Calculated properties

crystal  symmetry  system  theory  remark  result
amorphous Na2Si2O5  -  one N2 molecule, at one cell's lowest site, centred 2.44 Å from the nearest atom of the undisturbed glass, closest contact N to Na 2.48 Å  rev-vdW-DF2 on r2SCAN+rVV10 geometries  not checked against measurements; a learned potential made the glass  ΔE_sol (free gas → dissolved state, negative if exothermic) 0.07 eV
amorphous In-Ga oxide (In:Ga = 1:2)  -  O atom (neighbours Ga at 1.86 Å (which has 4 O), Ga at 1.95 Å (5 O), In at 2.13 Å (6 O)), defect-free, quenched sample 3, 1 eV broadening, energy scale calibrated to ZnO's measured peak  r2SCAN with half a core hole  such values missed their lab check; a learned potential made the glass  leading-edge position of the O K-edge XAS at σ_abs = 0.25 Mb 531.95 eV; O K-edge absorption centroid position in the 528–548 eV window 539.33 eV; location of the 1st of 4 maxima in the O K-edge absorption cross-section 534.1 eV; photon energy of O K-edge absorption peak 2 of 4 536.4 eV; O K-edge XAS peak energy E_peak (3rd of 4) 541.3 eV; position of the 4th of 4 absorption peaks at the O K edge 546.1 eV
SiI* → I* + Si* on Co/Si-terminated CoSi2(110)  -  -  harmonic transition-state theory on rev-vdW-DF2  this method missed its lab check on barriers  log10 of the rate constant of the forward reaction in s⁻¹ at 200 °C 8.5; log10 of the rate constant of the forward reaction in s⁻¹ at 300 °C 9.3; log10 of the rate constant of the forward reaction in s⁻¹ at 400 °C 9.8; log₁₀(k_−1/s⁻¹), reverse step, per site with θ = 1 for each reacting adsorbate, T = 300 °C 9.9
amorphous oxide of Ga and Zn in the atomic ratio 2:1  -  Ga atom (bonded to 4 O at 1.83 to 1.89 Å) (the 3rd highest in coupling of 3 such), defect-free, quenched sample 7  LAK on r2SCAN geometries  such values missed their lab check; a learned potential made the glass  ⁷¹Ga quadrupole coupling constant (C_Q) -9.9 MHz
O vacancy with 2 of its neighboring O swapped for 2 N, near the a-SiO2/a-InGaZnO4 interface  -  0.8 Å into the amorphous InGaZnO4 from interface 1  TASK  one site in one model; a metastable level in HSE06; involves a charge at which two N have bonded as N2 or its anion; includes a wider rearrangement of the stack; an unsure charge correction; the same calculation in HSE06 missed its lab check  defect level (+6/+5) above E_V of a-InGaZnO4 1.78 eV; defect level (+5/+4) above E_V of a-InGaZnO4 2.43 eV; defect level (+4/+3) above E_V of a-InGaZnO4 2.30 eV; defect level (+3/+2) above E_V of a-InGaZnO4 1.22 eV
diamond cubic Si  -  complex of substitutional Au and substitutional Al (AuSi–AlSi), charge 0, spin 1, about C3v symmetry  DFT-HSE06  the ground state is unsure  N↑ − N↓ summed over all Al atoms 0.02 electrons; N↑ − N↓ summed over all Au atoms 0.31 electrons; N↑ − N↓ summed over all Si atoms 1.67 electrons
amorphous InGaZnO4  -  In atom (neighbours O at 2.11, 2.15, 2.18, 2.26, 2.27 and 2.51 Å; nearest metal In at 3.16 Å; 5.72 Å from the defect) at an O vacancy holding one H (charge 0; as H on metal; the missing O was bonded to 1 Ga and 2 Zn; nearest metals Zn at 1.8 Å, Ga at 1.9 Å, Zn at 2.0 Å, Zn at 2.7 Å and Zn at 3.3 Å)  HSE06 on r2SCAN geometries  not checked against measurements; a learned potential made the glass; it may ionize in a larger cell; this method's Ga and In couplings were 30 to 70% too small in two measured radicals; the isotropic part lacks core polarization; this form is never the stable one in HSE06  ¹¹⁵In Fermi contact hyperfine coupling 17.6 MHz; principal hyperfine parameter A_ii of ¹¹⁵In (smallest in magnitude) 17.4 MHz; principal hyperfine parameter A_ii of ¹¹⁵In (second largest in magnitude) 17.4 MHz; A_max(¹¹⁵In) (hyperfine principal value of largest magnitude) 17.9 MHz
Ge4 S3 Se1  #2  Y incorporated on the Ge sublattice (YGe), an ordered alloy, on the 2i site with 3 S neighbours at a mean 2.44 Å  DFT-HSE06  a further charge may be stable; this method missed its lab check  maximum stable charge state, q_max 1 e; lower limit of the stable charge states 0.00 e
Hf1 O4 Zr1  #7  complex of a vacancy on the O sublattice and La incorporated on the Zr sublattice (VO–LaZr), on the O site with 1 Hf + 2 Zr neighbours at a mean 2.11 Å, net spin 0 μB at charge +1 and 1 μB at charge 0  DFT-r2SCAN  this method missed its lab check  transition level ε(0/+1) measured from the VBM 3.15 eV; transition level ε(0/+1) measured down from the CBM 1.32 eV
diffusion of the pair of substitutional O and a vacancy on N sites along the (11-22) twin boundary in WC-type TaN  -  -  DFT-PBEsol  not checked against measurements  migration barrier E_m, [1-100] direction 2.56 eV; migration barrier E_m, [11-2-3] direction 2.42 eV; migration barrier along the easiest direction, referenced to bulk -1.24 eV; migration barrier in the easiest direction minus the bulk's, plus the segregation energy -3.62 eV
Mg1 O1  #225  complex of Na incorporated on the Mg sublattice and N incorporated on the O sublattice (NaMg–NO), charge +1, spin 1/2, about Cs symmetry, nucleus: Na with 5 O at 2.20 to 2.23 Å and 1 N at 2.70 Å, part of the defect, 2.7 Å from the atom with the most spin  DFT-HSE06  this charge is never the stable one; the isotropic part lacks core polarization  principal ²³Na hyperfine coupling constant (smallest in magnitude) 0.28 MHz; intermediate-magnitude principal value of the ²³Na hyperfine tensor -1.54 MHz; A(²³Na) principal component of largest magnitude -1.62 MHz
cubic Sc2O3  #206  Ir incorporated on the Sc sublattice (IrSc), on the 8a site with 6 O neighbours at a mean 2.12 Å  G₀W₀@r2SCAN + r2SCAN relaxation energies  spin-orbit coupling matters here, and is left out; less sure for a partly filled d or f shell; the host's gap may be too narrow; not converged with the cell's size; not checked against measurements  transition level ε(0/+1) measured from the VBM 2.57 eV
alpha-phase Al2O3 with a clean exposed (0001) plane  -  ordered monolayer of the carboxylic acid C12H25NO2 (R-COOH → RCOO* + H*, R = 11-aminoundecyl, H* on a surface anion), 3.41 molecules per nm², 2 per cell  rev-vdW-DF2  this kind of calculation missed its lab check; such tilts were far too large  mean chain tilt from the substrate normal 53 degrees
(2×1) Ge(100) with one hydrogen atom chemisorbed on each atom of the surface dimers  -  etch step (*Ge)2(*GeH)Ge(OH) + H2O(g) + NH3(g) → (*Ge)2Ge(OH)2 + *GeH2 + NH3(g) (H2O breaking the Ge-Ge dimer bond, with NH3 as the proton's relay), 1.28 nm² cell  r2SCAN+rVV10  its k-points omit Γ, so the gap may be too wide  E_HOMO (slab, before reaction, vs. vacuum) -4.93 eV; lowest unoccupied level of the slab relative to the vacuum level before reaction -3.54 eV
clean Cu(100)  -  ordered monolayer of the carboxylic acid C8H8O2 (R-COOH → RCOO* + ½ H2, R = benzyl), 3.94 molecules per nm², 2 per cell  rev-vdW-DF2  this kind of calculation missed its lab check; such tilts were far too large  mean chain tilt from the substrate normal 56 degrees
monoclinic ZrO2  #14  Sn incorporated on the Zr sublattice (SnZr), net spin 0 μB at charge 0 and 1 μB at charge -1  DFT-r2SCAN  one charge is never the lowest (negative U); this method missed its lab check  transition level ε(-1/0) measured from the VBM 3.90 eV; transition level ε(-1/0) measured down from the CBM 0.25 eV
β-phase Si3N4 (10-10) surface functionalized with NH2 at 4.5 groups/nm² and NH at 4.5 groups/nm²  -  etch step (*N)3SiF + HCl(g) → (*N)2SiClF + *NH (HCl breaking the Si-N back bond), 1.32 nm² cell  transition-state theory on HSE06-D3(BJ)//r2SCAN+rVV10 with a ωB97M-V cluster correction  r2SCAN+rVV10 missed its lab check on barriers; a higher saddle may lie on the way; a proton is already shared or passed in the adsorbed state  log10 of the rate constant in s⁻¹ for passage from the adsorbed state through the TS at 25 °C -24.5; log10 of the rate constant in s⁻¹ for passage from the adsorbed state through the TS at 250 °C -8.6; log10 of the rate constant in s⁻¹ for passage from the adsorbed state through the TS at 600 °C -0.1
Cl on O's site in amorphous In-Ga-Zn oxide (In:Ga:Zn = 5:1:6)  -  at an O site originally bonded to Zn at 1.90 Å, Zn at 1.93 Å, In at 2.09 Å  DD-PBE0  a learned potential made the glass; not checked against measurements; one site in one model; a lower form exists; includes a lasting rearrangement of the glass  Fermi level, counted upwards from the conduction band minimum, at which the ion takes two electrons and parts into a neutral O vacancy and a distant ion (charge +1) 0.62 eV
argutite (GeO2)  -  complex of Sb incorporated on the Ge sublattice and As incorporated on the Ge sublattice (SbGe–AsGe), in its lowest form at each charge  DFT-r2SCAN  the pair may not be bound; not checked against measurements  relaxation volume ΔV_rel of the +2 charge state, Fermi energy at the valence band edge 6.9 Å^3; relaxation volume in charge state +2 with the Fermi level at the conduction band minimum 23.4 Å^3; change in formation energy per unit tensile biaxial strain in the (001) plane for charge state +2 with the Fermi level at the valence band maximum -123 meV/%; strain coefficient of the formation energy for uniaxial stress along [100], tension positive, charge state q = +2, E_F = VBM -33 meV/%
Σ3 (111) symmetric tilt grain boundary about [1-10] in CsCl-type RuAl  -  pulled along its normal at 0 K with the lateral lattice held, 28-site bicrystal 4.2 Å across at its narrowest with boundaries 12 Å apart, 450 eV cutoff, strain counted from the clean bicrystal's length, tension positive  DFT-r2SCAN  -  normal stress σ_n (ε = 0%) 0.1 GPa; normal stress σ_n (ε = 3%) 9.4 GPa; normal stress σ_n (ε = 6%) 16.6 GPa; normal stress σ_n (ε = 9%) 22.1 GPa; normal stress σ_n (ε = 12%) 26.1 GPa; normal stress σ_n (ε = 15%) 28.3 GPa
O-vacancy defect near the interface of an amorphous Al2O3 film on amorphous SiO2  -  5.2 Å into the amorphous Al2O3 from interface 1, total charge +2, reaction: H in the O vacancy + H on a nearby anion → the vacancy + H2  r2SCAN + harmonic transition-state theory  one path at one site in one model; an end point may not be fully relaxed; may include a change elsewhere in the stack; only H's modes are counted, with one too many at the saddle; no tunnelling; not checked against measurements  forward H/D kinetic isotope effect at 125 °C 1.2; forward H/D kinetic isotope effect at 400 °C 1.1; hydrogen-to-deuterium isotope effect on the backward reaction rate at 125 °C 1.1; hydrogen-to-deuterium isotope effect on the backward reaction rate at 400 °C 1.2
MgZnO2(Pmc21):Sn_Mg 12.5%, 2.6×10²¹ cm⁻³  -  ordered alloy, periodic array of neutral dopants, at the undoped r2SCAN lattice, site symmetry m  DFT-r2SCAN  not checked against measurements; the host is distorted throughout the cell  average Sn nearest-neighbor distance 2.274 angstrom; shortest Sn nearest-neighbor distance 2.108 angstrom; maximum nearest-neighbor (NN) distance d_max of Sn 2.752 angstrom; off-centre displacement of tin 0.13 angstrom; mean nearest-neighbour distance at the substitution site in the pristine host 1.964 angstrom
surface-hydroxylated m-HfO2(001) (7.6 OH_br/nm²)  -  F atom (bonded to 2 Hf of the surface) of reacted MoF6 (split into F5MoO (with O from the slab, on Hf) and F (on Hf)), coverage 0.95 per nm²  HSE06 ΔSCF on r2SCAN+rVV10 geometries  its lab check passed, but had no case like this; other products may be lower  F 1s binding energy (referenced to the vacuum level of the adsorbate-free surface, calibrated to one measured line) 690.56 eV
4H-SiC  -  complex of Mg incorporated on the Si sublattice and antisite C on the Si sublattice (MgSi–CSi), 4H polytype, charge +1, spin 3/2, on the hexagonal site of Si and the quasi-cubic site of Si, about Cs symmetry  DFT-HSE06  -  N↑ − N↓ summed over all C atoms 2.79 electrons; N↑ − N↓ summed over all Mg atoms 0.10 electrons; N↑ − N↓ summed over all Si atoms 0.11 electrons